Calculated properties

* the reaction Rh(Me-amd)(CO)2* → Rh(Me-amd)(CO)* + CO* on Rh(111) precovered with 10.2 O per nm², 1.57 nm² cell, Me-amd: N,N'-dimethylacetamidinate: harmonic transition-state theory on r²SCAN+rVV10//rev-vdW-DF2 (remark: the same calculation in rev-vdW-DF2 missed its lab check on clean surfaces' barriers; the slab's lower magnetic state isn't used; may be too fast, as any rise to the separated fragments isn't counted) log10 of the forward rate constant in s⁻¹ at 200 °C 8.3, log10 of the forward rate constant in s⁻¹ at 300 °C 9.3, log10 of the forward rate constant in s⁻¹ at 400 °C 10.0, log10 of the reactive sticking coefficient at 300 °C, neglecting site blocking by the layer 0.0
* reaction IrCp(CO)2* + O* → Ir(CO)2* + cyclo[CH(O)CHCHCHCH]* on Ir(211) precovered with 7.7 O per nm², periodic surface cell of 1.82 square nanometres: harmonic transition-state theory on RPBE//rev-vdW-DF2 (remark: an adsorbed state may be short-lived; a lower path, on which other bonds change too, may exist; only an estimate, as no saddle converged; may be too fast, as any rise to the separated fragments isn't counted) base-10 logarithm of the per-site forward rate constant in s⁻¹ at 200 °C and unit coverages -12.5, base-10 logarithm of the per-site forward rate constant in s⁻¹ at 300 °C and unit coverages -8.0, base-10 logarithm of the per-site forward rate constant in s⁻¹ at 400 °C and unit coverages -4.8